{"formula": "SiO2 on Si(001) under 1.5% biaxial tension", "case": "Si atom (bonded to 1 H at 1.68 Å and 4 Si at 2.35 to 2.51 Å; bonded to the added H; 7.8 Å into the Si from the interface) at interstitial H (charge -1; 8.8 Å into the Si from the interface) in a stack", "xc": "HSE06 ΔSCF", "remark": "atoms' shifts narrowly missed their lab check; one small model of the interface; the frozen core made Si's shifts 12% too large in test molecules", "Si 2p core-level binding-energy shift ΔEB from the average peak position inside the pristine silicon [eV]": -0.49}